DFT results

Task: estimate the r2SCAN+rVV10 result for the band of the C-C stretch of CH bonded to two C and Hf (the lower in wavenumber of 2 such; 2 modes per cell) at the reacting site after the step O-Hf(C5H5)2Cl* + H2O → O-Hf(C5H5)2(OH)* + HCl (earlier: HfCp2Cl2 binds at O-H and loses Cl as HCl) on low-cristobalite SiO2(101) (single-silanol coverage: 4.9 nm⁻²) (1.6 nm² cell) (remark: the product may have lower forms).
Answer: average length of the bonds undergoing the stretching vibration 1.415 Å and longitudinal interatomic force constant (Cartesian IFC) of the bond 29.2 eV/Å²

Task: estimate the r2SCAN+rVV10 result for the band of the C-H stretch of CH bonded to two C and Rh (the lower in wavenumber of 2 such; one mode per cell) at the reacting site before the step C5H5* + H* → CpH (earlier: CpH dissociates at a bond to H) on clean Rh(111) (1.0 nm² cell).
Answer: average length of the bonds undergoing the stretching vibration 1.089 Å and longitudinal interatomic force constant (Cartesian IFC) of the bond 31.5 eV/Å²

Task: estimate the r2SCAN+rVV10 result for the band of the C-O stretch of CO bonded to W (the higher in wavenumber of 2 such; one mode per cell) at the reacting site after the step W(CO)5* → W(CO)4* + CO* (earlier: W(CO)6 dissociates at its bond to CO) on clean Ru(0001) (1.0 nm² cell) (remark: the product may have lower forms).
Answer: average length of the bonds undergoing the stretching vibration 1.144 Å and longitudinal interatomic force constant (Cartesian IFC) of the bond 104.4 eV/Å²

Q: What does PBEsol give for the band of the O-C stretch of CH3 bonded to O (2 modes per cell) at the reacting site after the step N-H* + Si(nPr)(OMe)3 → N-Si(nPr)(OMe)2* + MeOH on β-Si3N4(0001) (NH2: 6.0 nm⁻², NH: 6.0 nm⁻²) (1.5 nm² cell) (remark: the product may have lower forms)?
A: The average length of the bonds undergoing the stretching vibration is 1.418 Å.

Task: estimate the PBEsol result for the band of the Ge-H stretch of GeH bonded to three Si (2 modes per cell) at the reacting site before the step H* + H* → H2(g) (at two neighbouring top atoms (Ge-H and Ge-H)) on H/Si(111) (1.2 nm² cell).
Answer: average length of the bonds undergoing the stretching vibration 1.548 Å

Task: estimate the PBEsol result for the band of the Ga-O stretch of OH bonded to Ga and Mo (one mode per cell) at the reacting site after the step O-H* + MoO2Cl2 → O-MoO2Cl* + HCl on amorphous InGaZnO4 with 6.9 OH per nm² (1.2 nm² cell) (remark: one small patch, and a learned potential made the glass; the product may have lower forms).
Answer: average length of the bonds undergoing the stretching vibration 1.860 Å

Task: estimate the rev-vdW-DF2 result for the band of the antisymmetric C-H stretch of CH3 bonded to C (mixed with the antisymmetric C-H stretch of CH2 bonded to C and Zn; the 2nd highest in wavenumber of 3 such; one mode per cell) at the reacting site after the step ZnEt2 → ZnEt* + Et* on clean Mo(110) (1.1 nm² cell) (remark: the product may have lower forms).
Answer: average length of the bonds undergoing the stretching vibration 1.103 Å

Q: What does PBEsol give for the band of the symmetric Mo-O stretch of O bonded to Mo and W (one mode per cell) at the reacting site after the step MoO2Cl2 → MoO2Cl* + Cl* on bare monoclinic WO3(001) (1.1 nm² cell) (remark: the product may have lower forms)?
A: The average length of the bonds undergoing the stretching vibration is 1.742 Å.